Calculated properties

Crystal & Symmetry & Case & Method & Remark & Result \\
\hline
HfTiVN$_{3}$ & C2 & - & LAK & - & electronic DOS in a window of about ±0.4 eV centered on the Fermi energy 0.365 states/eV per atom; electron spin polarization in an energy window around E$_{F}$ 5.87 %; max. atomic spin moment m$_{s}$ 1.881 μ_B \\
Ba$_{2}$ZrVS$_{6}$ & P-3m1 & +0.75% (11-20) biaxial strain & DFT (PBE) & - & lattice parameter a 6.897 Å; lattice constant c 5.957 Å; density 4.146 g cm⁻³; mean nearest-neighbour distance 2.612 Å; minimum first-shell coordination distance d$_{min}$ of S 2.410 Å; longest S bond length in the first coordination shell 2.549 Å \\
Pb$_{3}$Zr$_{2}$TiO$_{9}$ & Amm2 & at 6 GPa & PBE0 & - & theoretical band gap E$_{g}$ 4.66 eV \\
NbSSe & - & freestanding sheet, -1.5% in-plane uniaxial strain perpendicular to the shortest lattice vector & r2SCAN meta-GGA & doubtful & WF 5.78 eV \\
Bi$_{4}$O$_{4}$Cl$_{3}$Br & Amm2 & - & vdW-DF2 & doubtful & direction-averaged hole mass m$_{h}$ (harmonic mean) 1.757 m0 \\
NbW3S8 & Pmm2 & -1% biaxial strain in the (010) plane & PBE+D3(BJ) & - & theoretical band gap E$_{g}$ 0.00 eV \\
ZnSiH$_{6}$ & Imma & - & DFT (PBEsol) & - & average electron effective mass 0.36 m0 \\
WS2 & - & sheet, -0.5% biaxial strain in its plane & GLLB-SC & - & average electron effective mass 0.32 m0 \\
Sb$_{2}$GaAlN$_{4}$ & P3m1 & - & DFT (PBEsol) & - & volume 14.3 Å3/atom \\
TaC & P63mc & started as P63mc (form 2) & RPBE & - & electronic DOS in a window of about ±0.2 eV centered on the Fermi energy 0.351 states/eV per atom \\
WNiP$_{2}$ & P-3m1 & - & PET-OMat-S (machine-learned potential) & - & lowest zone-center optical phonon frequency (negative if imaginary) 136.6 cm⁻¹ \\
GaSc$_{4}$Al$_{2}$N$_{7}$ & I4mm & +0.75% (110) biaxial strain & DFT (PBE) & - & strain along the (110) plane normal -0.509 % \\